gas-phase reaction Ag(dmamp) → Ag + dmamp, dmamp: 1-dimethylamino-2-methyl-2-propoxo; ωB97M(2)//PBE0-D3(BJ) (remark: not checked against measurements); bond dissociation enthalpy at 298 K: 228.4 kJ/mol
the gas-phase reaction MnH(CO)5 → Mn(CO)5 + H; ωB97M(2)//PBE0-D3(BJ) (remark: not checked against measurements); bond dissociation enthalpy at 298 K: 290.1 kJ/mol
gas-phase reaction B(allyl)Me2 → BMe2 + allyl; CCSD(T)//PBE0-D3(BJ) (remark: not checked against measurements; the program warned about an electronic state); bond dissociation enthalpy at 298 K: 366.1 kJ/mol
gas-phase reaction BiMe2(hmds) → BiMe2 + hmds, hmds: bis(trimethylsilyl)amido; ωB97M-V//PBE0-D3(BJ) (remark: not checked against measurements); bond dissociation enthalpy at 298 K: 251.7 kJ/mol; Gibbs energy of reaction at 298 K and 1 bar: 187 kJ/mol; Gibbs energy of reaction at 500 K and 1 bar: 143 kJ/mol; Gibbs energy of reaction at 700 K and 1 bar: 100 kJ/mol
the gas-phase reaction SePhCl → SeCl + Ph; PBE0-D3(BJ) (remark: not checked against measurements); bond dissociation enthalpy at 298 K: 300.4 kJ/mol; reaction entropy at 298 K and 1 bar: 159 J/(mol K)
the gas-phase reaction SiPhCl3 → SiCl3 + Ph; ωB97M-V//PBE0-D3(BJ) (remark: not checked against measurements); bond dissociation enthalpy at 298 K: 434.5 kJ/mol; Gibbs energy of reaction at 298 K and 1 bar: 381 kJ/mol; Gibbs energy of reaction at 500 K and 1 bar: 343 kJ/mol; Gibbs energy of reaction at 700 K and 1 bar: 305 kJ/mol
gas-phase reaction Sr(dmae)2 → Sr(dmae) + dmae, dmae: 2-dimethylaminoethoxo; ωB97M(2)//PBE0-D3(BJ) (remark: not checked against measurements); bond dissociation enthalpy at 298 K: 426.6 kJ/mol
gas-phase reaction Y(NHtBu)3 → Y(NHtBu)2 + NHtBu; ωB97M-V//PBE0-D3(BJ) (remark: not checked against measurements); bond dissociation enthalpy at 298 K: 391.2 kJ/mol; Gibbs energy of reaction at 298 K and 1 bar: 329 kJ/mol; Gibbs energy of reaction at 500 K and 1 bar: 283 kJ/mol; Gibbs energy of reaction at 700 K and 1 bar: 238 kJ/mol
gas-phase reaction AgCl(C2H4) → AgCl + C2H4; r2SCAN-D4//PBE0-D3(BJ) (remark: not checked against measurements); bond dissociation enthalpy at 298 K: 130.9 kJ/mol
gas-phase reaction InEt2 → InEt + Et; r2SCAN-D4//PBE0-D3(BJ) (remark: not checked against measurements); bond dissociation enthalpy at 298 K: 90.7 kJ/mol
gas-phase reaction Ba(NEtMe)2 → Ba(NEtMe) + NEtMe; ωB97M(2)//PBE0-D3(BJ) (remark: not checked against measurements); bond dissociation enthalpy at 298 K: 256.5 kJ/mol
gas-phase reaction LaCp2(vinyl) → LaCp2 + vinyl; ωB97M-V//PBE0-D3(BJ) (remark: not checked against measurements); bond dissociation enthalpy at 298 K: 339.4 kJ/mol; Gibbs energy of reaction at 298 K and 1 bar: 293 kJ/mol; Gibbs energy of reaction at 500 K and 1 bar: 260 kJ/mol; Gibbs energy of reaction at 700 K and 1 bar: 227 kJ/mol